Calculated properties

Task: estimate the r2SCAN result for Y5Ag in P4/mmm.
Answer: atomic volume 30.3 Å³ per atom

Task: estimate the r²SCAN shifted to the HSE06 gap + SOC result for Sr₃PbS₄ in Pmmm, #47.
Answer: zero-frequency electronic refractive index 2.45, high-frequency dielectric constant 6.03, refractive index at 589 nm 2.82, optical birefringence (λ → ∞) 0.225, birefringence at 589 nm 0.698 and direct absorption edge (α = 1 μm⁻¹) 2.24 eV

Task: estimate the r²SCAN + SOC result for Na₂AgMgBr₅ in Cmc2₁, #36.
Answer: band gap Eg including spin-orbit coupling (r2SCAN) 3.20 eV

Task: estimate the r²SCAN+U result for MgMo₂O₂(PO₄)₂ in P1, #1.
Answer: electron DOS mass mde 7.3 m_0, conduction band effective density of states Nc at room temperature 4.9e+20 cm⁻³, energy offset of the next same-spin conduction band 0.15 eV, effective mass (holes) 2.1 m_0, valence-band density-of-states effective mass 7.5 m_0 and Nv at room temperature 5.1e+20 cm⁻³

Task: estimate the r²SCAN+rVV10 result for CsGdMgSe₃ in Cmcm, #63.
Answer: a-axis hole mass mh,a 0.63 m_0, mh* along b 3.5 m_0 and mh* (∥ c) 6.7 m_0

Q: What does r2SCAN give for Pt₃Sn₂ in Cmcm, #63?
A: The lightness (L*) is 77, the CIELAB a* (+ red, − green) is 2, the b* value is -1 and the CIELAB chroma C* is 2.

Task: estimate the r2SCAN result for Y₁₂Ni₆Si in Im3̄, #204.
Answer: yttrium electric field gradient (Vzz) -4.33 ×10²¹ V/m², EFG asymmetry parameter η at the Y site 0.02, nickel electric field gradient (Vzz) -6.24 ×10²¹ V/m², EFG asymmetry parameter η at the Ni site 0.94, Ni NQCC (absolute value) 24.4 MHz and highest pure quadrupole resonance frequency of nickel 13.9 MHz

Task: estimate the r2SCAN result for Li₂LaNpF₈ in I4̄, #82.
Answer: abs(m_spin) on Np (SOC) 3.36 Bohr magnetons